Computed values

1. Mg2MnNi2Cu (Cmcm): DFT-r2SCAN E$_{form}$ -0.16 eV atom⁻¹
2. Ga12 O17 S1 (Cm): DFT-r2SCAN E$_{form}$ -1.98 eV atom⁻¹
3. Ag1 As1 Ca2 Se1 (P$\bar{6}$m2): DFT-r2SCAN compression modulus 57 GPa
4. Al1 F1 Ge3 H1 K1 Mg6 O14 (P$\bar{1}$): DFT-HSE06 computed smallest direct gap 5.08 eV
5. SiCH₂ (P3m1, #156), neutral silicon vacancy (V_Si): DFT-r2SCAN vacancy-induced Δμ$_{tot}$ 0.00 μ_B
6. antimony selenide (Sb$_2$Se$_3$) (P2$_1$/c): DFT-HSE06 computed smallest direct gap 1.62 eV, computed band-gap energy (incl. SOC) 1.41 eV [measured: Sb2Se3 (Pnma): band gap 1.2 eV (300 K); Sb2Se3 (orthorhombic, Pnma): smallest direct gap 1.17 eV (298 K)]
7. thulium gold sulfide (TmAuS$_2$) (Pnma): DFT-r2SCAN compression modulus 60 GPa
8. Lu2WO6 (P321), neutral O vacancy: DFT-r2SCAN vacancy-induced Δμ$_{tot}$ 0.00 μ_B
9. B2 K1 Na2 Pd6 Sr1 (P6/mmm): DFT-r2SCAN density 6.21 g/cc, energy above the lowest-energy combination of other phases 7 meV atom⁻¹, cohesive energy 3.86 eV atom⁻¹, total DOS at the Fermi energy 0.18 per eV per atom
10. ordered Mg$_{0.5}$Zn$_{0.5}$O (P4/nmm), (0 0 1)-oriented surface: DFT-r2SCAN E$_{vac}$ − E$_{VBM}$ 5.14 eV
11. platinum dioxide (PtO$_2$) (Pa$\bar{3}$): DFT-r2SCAN E$_{form}$ -0.57 eV atom⁻¹ [measured: PtO2 (phase not stated): formation enthalpy -133.3 kJ/mol]
12. Li2 O6 Pb1 Te1 (P312): r2SCAN+rVV10 net magnetic moment μ 0.00 Bohr magnetons per atom
13. Sb1 Se6 Zr2 (P$\bar{3}$1m): r2SCAN+rVV10 shear modulus 19 GPa, E-modulus 47 GPa
14. thallium silver hafnium telluride (Tl$_2$Ag$_2$HfTe$_4$) (P4$_2$/mcm): r2SCAN+rVV10 computed E$_{gap}$ 0.78 eV
15. Se4 Si1 Zn2 (I$\bar{4}$2m): DFT-HSE06 E$_{form}$ -0.71 eV atom⁻¹
16. Ba1 Cu1 O3 Sc1 Sr1 Te1 (P4/nmm), (0 0 1)-oriented surface: HSE06, as a correction to r2SCAN+rVV10 IP (HSE06) 2.27 eV, E$_{vac}$ − E$_{CBM}$ (HSE06, most stable face) -0.08 eV